| compound | method | remark | reaction energy with each species adsorbed separately [eV] |
|---|---|---|---|
| dissociation of adsorbed SiCl2N(CH3)2 into adsorbed N(CH3)2 and SiCl2 on the (110) surface of tetragonal MoSi2, Mo/Si-terminated | r2SCAN+rVV10//rev-vdW-DF2 | not checked against measurements | 0.44 |